- wurtzite ZnO, cell relaxed at zero pressure: r2SCAN+rVV10 (remark: not checked against measurements; the wurtzite cell's phonons weren't tested) energy relative to the rock-salt phase -148.6 meV per formula unit
- wurtzite MgO with 5 Be for Mg in 16 formula units, most stable configuration found, fully relaxed cell: LDA (remark: not checked against measurements; the rock-salt cell is probably only metastable; the wurtzite cell's phonons weren't tested) energy relative to the rock-salt phase -53.0 meV per formula unit